Simulation summary

Formula, Space group, System, Functional, Remark, Highest-frequency Γ mode without LO–TO splitting [1/cm], observed
C6H13ClN2, Cmc21, at 3 GPa, HSE06+D3(BJ), without LO-TO splitting, 3231, -
C10F8, P21/c, at 0.5 GPa, HSE06+D3(BJ), without LO-TO splitting, 1728, -
Mg6MnO8, Fm-3m, -, PBEsol, without LO-TO splitting, 610, -
Ta2WGe2, P4/mbm, -, PBEsol, without LO-TO splitting, 286, -
Pt3FeNi4, Pmm2, -, MACE-MPA-0 (machine-learned potential), without LO-TO splitting, 225, -
PdAgCuSe4, Imma, -, MACE-MPA-0 (machine-learned potential), doubtful: it relaxed to a cell whose proportions differ from the given one's by over 8%; without LO-TO splitting, 208, -
CaLaPt2Ni6B2, P6/mmm, -, PET-OMat-S (machine-learned potential), without LO-TO splitting, 632, -
Mn4CuC2As, P-6m2, -, HSE06, doubtful; without LO-TO splitting, 514, -
C15H7Cl2N4O2, P21/c, at 2 GPa, rVV10, without LO-TO splitting, 3205, -
SrCuSF, P4/nmm, -, PBEsol, without LO-TO splitting, 327, -
Pb3ZnS3Se, R3m, -, PET-OMAD-S (machine-learned potential), without LO-TO splitting, 246, -
MnFe2Pt, I-4m2, -, LDA, not the ground state; doubtful; without LO-TO splitting, 263, -
Si (silicon), C2/m, -, LDA, without LO-TO splitting, 541, Si (Fd-3m): highest zone-centre phonon = 520 cm⁻¹ (Raman scattering)
Ni3Co7, C2/m, -, EAM (force field), without LO-TO splitting, 317, -
Zn3PbHg2S6, P1, -, PBEsol, without LO-TO splitting, 334, -
Mo2NiCo, P4/mmm, -, MACE-MPA-0 (machine-learned potential), without LO-TO splitting, 225, -